Crystal, Space group, System, Theory, Remark, Highest Γ-point phonon frequency [cm^-1], observed
α-germanium telluride, "R3m, No. 160", +1.2% [0001] uniaxial strain, DFT-PBE, without LO-TO splitting, 144, "unstrained GeTe (rhombohedral, R3m): highest zone-centre phonon = 123 cm⁻¹ (A1 mode, Raman)"